Calculated properties

Compound, Symmetry, Case, Method, Remark, Result
α-cristobalite SiO2(101) surface with 4.9 single silanol groups per nm², -, "band of the rock of CH3 bonded to N (mixed with the antisymmetric N-C stretch of CH3 bonded to N; the 3rd highest in wavenumber of 3 such; 6 modes per cell) at the reacting site after the step Mg-O-H* + Hf(NMe2)4 → Mg-O-Hf(NMe2)3* + HNMe2 (earlier: MgCp2 binds at O-H and loses Cp as CpH, then H2O replaces the grafted group's Cp with OH, releasing CpH), cell area 1.6 nm²", r²SCAN+rVV10, not checked against measurements; the product may have lower forms, "infrared intensity (per cell, field normal to the surface) 7.4 km/mol"
a-In–Ga–Zn–O with cation ratio In:Ga:Zn = 3:1:1, -, "O atom (bonded to 2 In and 1 Zn at 1.93 to 2.11 Å), no defects, quench #8", r²SCAN with semicore states, such values missed their lab check; a learned potential made the glass, quadrupole coupling C_Q of ¹⁷O 4.12 MHz
amorphous indium zinc oxide with an atomic In:Zn ratio of 2:1, -, "In atom (bonded to 5 O; 3.20 Å from the defect) at an O vacancy holding one H (charge +1; as H on metal; the missing O was bonded to 3 In; nearest metals In at 2.0 Å, In at 2.3 Å, In at 2.4 Å, In at 3.1 Å and In at 3.2 Å)", HSE06 on r²SCAN geometries, "such values missed their lab check, which had only other elements; a learned potential made the glass; the structure isn't a minimum in HSE06", quadrupole coupling C_Q of ¹¹⁵In 376 MHz
amorphous indium gallium oxide with an atomic In:Ga ratio of 2:1, -, "Ga atom (bonded to 5 O at 1.84 to 2.11 Å), no defects, quench #5", LAK on r²SCAN geometries, such values missed their lab check; a learned potential made the glass, quadrupole coupling C_Q of ⁷¹Ga 18.0 MHz
InGaZnO4, "P2/m, No. 10", "complex formed by a Sn-on-Ga substitution and an In vacancy defect, with an ordered cation distribution, In sublattice site surrounded by 6 O at 2.19 Å on average, net spin moment 1 μB when the charge is -1 and 0 μB when it is -2", DD-r²SCAN, "the same atoms are lower as another defect; such barriers missed their lab check, and real ones can be far lower", classical capture barrier from the configuration-coordinate curves (electron capture at charge -1) 0.15 eV; Marcus capture barrier (electron capture at charge -1) 0.18 eV; Marcus capture barrier (hole capture at charge -2) 0.09 eV
the aqueous cleavage of the Si-N bond of SiF3-NHBH2 (a cluster model of SiBN) by HF, -, "3 further explicit waters, etchant at 1 mol/L, associative path", ωB97M-V/SMD//B3LYP-D4, this method missed its lab check; ωB97M-V's Si-N barriers are far below those from measured etch rates, gas-phase electronic part of the Gibbs energy barrier at 25 °C 18.8 kJ/mol; continuum solvation part of the Gibbs energy barrier at 25 °C -27.9 kJ/mol; zero-point part of the Gibbs energy barrier at 25 °C 2.3 kJ/mol; thermal enthalpy part of the Gibbs energy barrier at 25 °C 0.0 kJ/mol; entropic (-TΔS) part of the Gibbs energy barrier at 25 °C 50.2 kJ/mol
clean (0001) surface of cobalt, -, "W atom (in F4W; bonded to 4 F, and to Co of the surface) of the adsorbed product of the step WF5* → WF4* + F* (earlier: WF6 dissociates at its bond to F), 1.19 nm⁻² coverage", PBEsol ΔSCF on r²SCAN+rVV10 geometries, not checked against measurements; the product may have lower forms; less sure for a transition metal in a compound, "core-level W 4f7/2 binding-energy shift (relative to W bonded to 6 F in gaseous WF6, after adding the adsorbate-free surface's work function) -6.52 eV"
an extra Sr atom in amorphous Si2N2O, -, "charge 0, mean over cells", r²SCAN, "not checked against measurements; a learned potential made the glass; the guest binds to a flaw of the glass in some cells; a lower path may be missing; the glass settles at the lowest site, which raises the barrier", barrier to migrate 10 Å from its lowest site 4.33 eV
the gas-phase ligand exchange ScCp2Cl + Al(CH3)3 → Sc(CH3)CpCl + Al(CH3)2Cp, -, -, collision-limit rate theory on PBE0-D3(BJ)//ωB97X-D3(BJ), "not checked against measurements; no saddle was found, and the real rate may be far lower", "log10 of an upper bound on the rate constant in cm³ molecule⁻¹ s⁻¹ (100 °C, high-pressure limit) -28.4; log10 of an upper bound on the rate constant in cm³ molecule⁻¹ s⁻¹ (200 °C, high-pressure limit) -24.2; log10 of an upper bound on the rate constant in cm³ molecule⁻¹ s⁻¹ (300 °C, high-pressure limit) -21.4; log10 of an upper bound on the rate constant in cm³ molecule⁻¹ s⁻¹ (400 °C, high-pressure limit) -19.4"
h-BN, "P63/mmc, No. 194", "complex formed by a Mg-on-B substitution and a N vacancy defect, at the measured lattice, charge -1, spin 1/2, about Cs symmetry, nucleus: Mg with 3 N at 1.91 to 2.34 Å, part of the defect, 2.36 Å from the atom with the most spin", PBEsol on HSE06 geometries, the isotropic part lacks core polarization, isotropic ²⁵Mg hyperfine coupling a -27.7 MHz; axial ²⁵Mg hyperfine coupling b (A∥ = a + 2b) -1.49 MHz
gaseous PtF(acac), -, name: (acetylacetonato)fluoroplatinum, binary-encounter-Bethe (BEB) theory on Hartree-Fock orbitals with an ωB97M-V threshold, not checked against measurements, total electron-impact ionization cross section at 10 eV 0.190 Å²; total electron-impact ionization cross section at 12 eV 0.631 Å²; total electron-impact ionization cross section at 15 eV 1.90 Å²; total electron-impact ionization cross section at 20 eV 5.39 Å²; total electron-impact ionization cross section at 30 eV 11.5 Å²; total electron-impact ionization cross section at 50 eV 17.3 Å²
aqueous-phase AlCl2(H2O)-NHAl(OH)2(H2O), -, "dash indicates the target bond, before onset of attack", B3LYP-D4/C-PCM, -, Al-N distance (bond to the leaving group) 1.907 Å
ZrN, "Fm-3m, No. 225", "uniaxial tension along [111] superimposed on a constant hydrostatic tensile stress of 2 GPa, other stress components relaxed, stress and strain relative to the hydrostatic state", r²SCAN, past the first instability in r2SCAN, volume change (at 50% tensile strain) 36.8 %
monoclinic ZrO2, "P21/c, No. 14", "Ag_i diffusion, path: the lowest for long-range travel, charge +2", GGA-PBEsol, not checked against measurements, migration barrier 2.60 eV
HfB2, "P6/mmm, No. 191", "Cl trapped at a vacancy of Hf, 4 B and 2 Hf around the chlorine atom", r²SCAN, -, vibrational energy ħω of Cl in the fixed host (lowest of three modes) 34 meV; vibrational energy ħω of Cl in the fixed host (middle of three modes) 34 meV; vibrational energy ħω of Cl in the fixed host (highest of three modes) 39 meV
single He atom inserted into amorphous TiN, -, "in one cell, at the most stable site, with nearby atoms N 2.33, N 2.43, Ti 2.43, N 2.47, Ti 2.87, Ti 2.88, Ti 2.89, Ti 3.05 Å away, without zero-point energy", RPBE on rescaled r²SCAN geometries, not checked against measurements; a learned potential made the glass, "solution energy at the most stable site (per atom, from He gas) 0.75 eV"